Simulation summary

Crystal  Symmetry  Theory  Result  experiment
AuGa  Pnma  DFT-r2SCAN  E_f -0.22 eV/atom  -
Li5CdO3  P2/m  DFT-HSE06  theoretical bandgap energy 1.25 eV  -
La2Ni2Cl  C2/m  DFT-r2SCAN  volume per atom 23.5 Å³ per atom  -
Na4MgCr3O12  Cc  DFT-r2SCAN  E_f -2.13 eV/atom  -
CaYPd4Au2  P4/mmm  DFT-r2SCAN  E_f -0.78 eV/atom  -
Bi2Se3  C2/m  DFT-HSE06  theoretical minimum direct band gap 0.97 eV  Bi2Se3 (tetradymite, R-3m): band gap = 0.27 eV (298 K)
CsPCl6  R-3m  r2SCAN+rVV10  volume per atom 27.1 Å³ per atom  -
BaCaTi2O6  Pmc21  r2SCAN+rVV10  E_f -3.47 eV/atom  -